Simulation summary

orthorhombic Ni2La2LiN3 (Immm, orthorhombic) by r2SCAN → net moment 0.00 μB/atom